DFT results

Crystal  Space group  Method  Result
NaEuTiNbO₆F  No. 74  DFT-r2SCAN  electron effective mass along a 3.9 mₑ; electron effective mass along the c axis 8.5 mₑ; electron effective mass along b 13 mₑ
KCoVCl₆  No. 5  r2SCAN+U+rVV10  electron effective mass along a 7.2 mₑ; electron effective mass along b 11 mₑ
Rb₂ThSi₃O₉  No. 176  DFT-r2SCAN  in-plane (ab) electron effective mass 0.50 mₑ; electron effective mass along the c axis 0.45 mₑ
YbTaF7  P21/m  DFT-r2SCAN  electron mass 11° off the ab-plane normal 8.0 mₑ; me* at 11° from a 15 mₑ; electron effective mass along b 25 mₑ
BaMgSbF  No. 129  r2SCAN+rVV10  in-plane (ab) electron effective mass 0.32 mₑ; electron effective mass along the c axis 0.72 mₑ
TlNbO₄  No. 13  DFT-r2SCAN  electron effective mass at 9° from [10−1] 0.63 mₑ; electron effective mass along b 1.0 mₑ; electron effective mass at 6° from [101] 1.9 mₑ
RbNbOBr4  C2  r2SCAN+rVV10  electron effective mass along the c axis 1.1 mₑ; electron effective mass along b 5.8 mₑ; conduction-band effective mass along the bc-plane normal 21 mₑ
CdFe3(CO3)4  P1  r2SCAN+U  electron effective mass at 12° from [11−1] 0.68 mₑ; electron effective mass at 6° from [1−10] 0.71 mₑ; electron effective mass at 3° from [111] 2.1 mₑ
BaSrY4Cu2O10  Pmc21  DFT-r2SCAN  electron effective mass along a 10 mₑ; electron effective mass along the c axis 18 mₑ
Li₇OsO₆  No. 1  DFT-r2SCAN  effective mass mn* for electrons 3° away from the c axis 3.0 mₑ; me* at 2° from b 6.1 mₑ
NaLiCaBr₄  No. 74  r2SCAN+rVV10  electron effective mass along a 0.62 mₑ; electron effective mass along b 0.63 mₑ; electron effective mass along the c axis 1.5 mₑ
RbGdO₂  No. 166  DFT-r2SCAN  in-plane (ab) electron effective mass 0.63 mₑ; electron effective mass along the c axis 0.69 mₑ
Rb₂NaBO₃  No. 5  DFT-r2SCAN  electron effective mass along b 0.48 mₑ; conduction-band effective mass 19° off the bc-plane normal 0.49 mₑ; effective mass mn* for electrons 19° away from the c axis 0.52 mₑ
CsKTiS3  C2/c  r2SCAN+rVV10  me* along [10−1] 2.6 mₑ; electron effective mass at 4° from [101] 5.6 mₑ
Li2HgGeF8  C2/m  DFT-r2SCAN  me* at 2° from a 0.46 mₑ; electron mass 2° off the ab-plane normal 0.91 mₑ; electron effective mass along b 0.99 mₑ
Y₂Mg₃UN₆  No. 12  DFT-r2SCAN  electron effective mass along b 5.0 mₑ; electron effective mass at 6° from [10−1] 6.1 mₑ; electron effective mass at 3° from [101] 7.1 mₑ
(Br₃)(AsF₆)  No. 2  r2SCAN+rVV10  electron effective mass at 21° from [11−1] 3.8 mₑ; electron effective mass at 18° from [101] 5.2 mₑ; electron effective mass at 21° from [1−10] 32 mₑ
Cu₂TiF₈  No. 12  DFT-r2SCAN  effective mass mn* for electrons 11° away from the c axis 6.0 mₑ; conduction-band effective mass 11° off the bc-plane normal 36 mₑ
LiMn(CO₃)₂  No. 2  r2SCAN+U  me* at 5° from a 4.2 mₑ; electron effective mass at 6° from [1−1−1] 12 mₑ
SrGaCmO₄  No. 107  DFT-r2SCAN  in-plane (ab) electron effective mass 0.98 mₑ; electron effective mass along the c axis 1.4 mₑ
MgTa2O6  Pmn21  DFT-r2SCAN  electron effective mass along a 0.57 mₑ; electron effective mass along b 1.2 mₑ; electron effective mass along the c axis 1.3 mₑ
Mn2TiO6  P-31m  r2SCAN+U  in-plane (ab) electron effective mass 1.9 mₑ; electron effective mass along the c axis 1.2 mₑ
Ba₂MgF₆  No. 164  DFT-r2SCAN  in-plane (ab) electron effective mass 1.0 mₑ; electron effective mass along the c axis 0.96 mₑ
RbLi6NbO6  R-3m  DFT-r2SCAN  in-plane (ab) electron effective mass 5.5 mₑ; electron effective mass along the c axis 5.3 mₑ
Na₂LiPdF₆  No. 14  DFT-r2SCAN  effective mass mn* for electrons 9° away from the c axis 16 mₑ; electron effective mass along b 31 mₑ
Tl₄IBr₃  No. 65  r2SCAN+rVV10  electron effective mass along b 0.32 mₑ; electron effective mass along the c axis 0.34 mₑ; electron effective mass along a 0.34 mₑ
Ca₂H₃Br  No. 164  DFT-r2SCAN  in-plane (ab) electron effective mass 0.83 mₑ; electron effective mass along the c axis 0.58 mₑ
ThBrF₃  No. 62  DFT-r2SCAN  electron effective mass along b 3.3 mₑ; electron effective mass along a 6.4 mₑ; electron effective mass along the c axis 17 mₑ
Na₄OsH₆  No. 167  DFT-r2SCAN  in-plane (ab) electron effective mass 0.70 mₑ; electron effective mass along the c axis 0.64 mₑ
BaLa₂MnSe₅  No. 140  r2SCAN+rVV10  in-plane (ab) electron effective mass 0.45 mₑ; electron effective mass along the c axis 1.0 mₑ
Na₃NpO₄  No. 69  DFT-r2SCAN  electron effective mass along the c axis 5.0 mₑ; electron effective mass along a 19 mₑ
CoAl₂Cr₃S₈  No. 160  DFT-r2SCAN  in-plane (ab) electron effective mass 1.1 mₑ; electron effective mass along the c axis 9.6 mₑ